{"compound": "HfLuPd2", "space_group": "Pm, no. 6", "method": "MACE-MPA-0 (machine-learned potential)", "energy of mixing from LuPd and HfPd in the Cmcm structure [meV/atom]": 42.11}